Compound; Space group; Case; Functional; Remark; Average distance from the impurity site to the 2 nearest atoms [Å]
ordered Ge0.5Si4.5C; #6; Ga_Si (site 3 of 9), 1/18 substitution; PBEsol; doubtful; 2.130
barium ferroniobate; #123; Cl_O (next to 1 Fe and 1 Nb), 16.7% Cl substitution; r²SCAN; "not the ground state; doubtful: a label or description may not fit the structure that was computed"; 2.954